Simulation summary

r²SCAN+rVV10//rev-vdW-DF2 predicts that the reaction Pt(CH3)2(CO)2* → Pt(CH3)(CO)2* + CH3* on Si-terminated PtSi(011) (axes b < a < c) precovered with 15.8 Si per nm² (1.58 nm² surface supercell) (remark: the same calculation in rev-vdW-DF2 missed its lab check on clean surfaces' barriers; the barrier may be too high, as the path starts above the reactants' lowest state; the surface itself rearranges; the search may have missed a lower arrangement of the layer) has an energy of the activated complex relative to the reactant in the gas phase of -0.50 eV and a change in transition-state energy from the clean surface, with both energies relative to the gas of 0.88 eV.
rev-vdW-DF2 predicts that the reaction Ru(CH2CHCHCH2)(PhEt)* → Ru(CH2CHCCH2)(PhEt)* + H* on Ru(10-15) precovered with 11.8 H per nm² (1.69 nm² cell, PhEt: ethylbenzene) (remark: this method missed its lab check on clean surfaces' barriers) has an energy of the activated complex relative to the reactant in the gas phase of -2.27 eV.
r²SCAN+rVV10//rev-vdW-DF2 gives the step 1,3-cyclohexadiene* → cyclo[CH$_{2}$CHCHCHCHCH]* + H* on Mo(110) bearing a precoverage of 10.7 CO per nm² (1.12 nm² cell, chd: 1,3-cyclohexadiene) (remark: the same calculation in rev-vdW-DF2 missed its lab check on clean surfaces' barriers; any barrier to entering the layer is left out; the top lies below the separated reactants or products) an energy of the activated complex relative to the reactant in the gas phase of -0.63 eV.
RPBE//rev-vdW-DF2 predicts that bond cleavage in Ni(CH$_{2}$CHCH$_{2}$)$_{2}$* yielding Ni(CH$_{2}$CHCH$_{2}$)(CH$_{2}$CHCH)* and H* on the Al/Ni-terminated (110) facet of NiAl decorated with Ni adatoms at 22.4 nm⁻² (0.94 nm² surface supercell) (remark: the surface itself rearranges) has an energy of the activated complex relative to the reactant in the gas phase of -0.87 eV.
rev-vdW-DF2 gives the reaction Cu(hfac)(cod)* → Cu(hfac)* + cod* on Al-terminated θ-CuAl2(001) precovered with 13.7 H per nm² (1.83 nm² cell, cod: 1,5-cyclooctadiene, hfac: hexafluoroacetylacetonate) (remark: this method missed its lab check on clean surfaces' barriers; the barrier may be too high, as the path starts above the reactants' lowest state; the surface itself rearranges; the layer rearranges into a higher form than its reference, and a lower one may exist; may include a further rebuilding of the surface; the path may rise further; any barrier to entering the layer is left out; only an estimate, as no saddle converged; further bonds break past the saddle) an energy of the activated complex relative to the reactant in the gas phase of -2.02 eV.
optB88-vdW//rev-vdW-DF2 predicts that the reaction Rh(EtCp)(chd)* → Rh(chd)* + (EtCp)* on Rh(111) precovered with 7.6 O per nm² (1.57 nm² cell, chd: 1,3-cyclohexadiene) (remark: the same calculation in rev-vdW-DF2 missed its lab check on clean surfaces' barriers; the layer has a lower arrangement that the search missed; counts from the reactant's rearranged layer; the top may be too high, as its layer is in a higher form than the reactant's; the search may have missed a lower arrangement of the layer; any barrier to entering the layer is left out; DFT didn't follow the whole path) has an energy of the activated complex relative to the reactant in the gas phase of -0.33 eV.
rev-vdW-DF2 gives O$_{3}$(a) → O$_{2}$(a) + O(a) on the Ir(111) surface with a preadsorbed oxygen density of 9.7 atoms/nm² (1.03 nm² surface supercell) (remark: this method missed its lab check on clean surfaces' barriers; the layer rearranges into a higher form than its reference, and a lower one may exist; the search may have missed a lower arrangement of the layer; the barrier may be too low, as DFT didn't follow the whole path; any barrier to entering the layer is left out) an energy of the activated complex relative to the reactant in the gas phase of -1.57 eV.
rev-vdW-DF2 gives the reaction SiH4* → SiH3* + H* on Si-terminated tetragonal MoSi2(112) precovered with 6.5 I per nm² (1.24 nm² cell) (remark: this method missed its lab check on clean surfaces' barriers; the layer has a lower arrangement that the search missed; the surface itself rearranges) an energy of the activated complex relative to the reactant in the gas phase of 0.91 eV.
r²SCAN+rVV10//rev-vdW-DF2 gives the reaction SiH3N(CH3)2* → N(CH3)2* + SiH3* on Ru/Si-terminated CsCl-type RuSi(110) precovered with 2.1 tmm per nm² (0.97 nm² cell, tmm: trimethylenemethane) (remark: the same calculation in rev-vdW-DF2 missed its lab check on clean surfaces' barriers; the layer rearranges into a higher form than its reference, and a lower one may exist; only an estimate, as no saddle converged) an energy of the activated complex relative to the reactant in the gas phase of -0.31 eV and a change in transition-state energy from the clean surface, with both energies relative to the gas of 0.87 eV.
RPBE//rev-vdW-DF2 predicts that the reaction SiClF3* → SiClF2* + F* on Si-terminated ZrSi2(021) (axes c < a < b) (remark: the saddle is mainly another motion than the bond's breaking) has an energy of the activated complex relative to the reactant in the gas phase of 0.76 eV.